Calculated properties

* BaGa₄Se₇ (barium gallium selenide) (Pc): DFT-r2SCAN formation energy -1.04 eV per atom
* La-Au compound LaAu (Cmcm): DFT-r2SCAN shear modulus G 18 GPa, Young's modulus E 50 GPa